Compound; Case; Method; Remark; Result
the reaction Ti(N(CH3)2)2NCl* → Ti(N(CH3)2)2N* + Cl* on N/Ti-terminated TiN(100); -; RPBE//rev-vdW-DF2; this method puts whole depositions too far uphill; reaction energy for separately adsorbed reactants and products 0.18 eV
formation of CH4* and Al* from Al(CH3)* and H* on Ru(10-15); -; optB88-vdW//rev-vdW-DF2; this method puts whole depositions too far uphill; reaction energy for separately adsorbed reactants and products 0.16 eV
α-phase Al2O3(0001) surface after hydroxylation, with an areal density of bridging OH of 15.3 nm⁻²; reaction O-H* + Al(OiPr)3 → O-Al(OiPr)2* + iPrOH (first ligand exchange), periodic surface cell, 1.37 nm²; HSE06-D3(BJ)//r²SCAN+rVV10; "not checked against measurements; other bonds change too"; ΔE_rxn from the separated reactants to the separated products -1.80 eV
the reaction SiBrCl2* → SiCl2* + Br* on Si-terminated hexagonal MoSi2(10-11); -; rev-vdW-DF2; "not checked against measurements; the surface itself rearranges"; reaction energy for separately adsorbed reactants and products -0.96 eV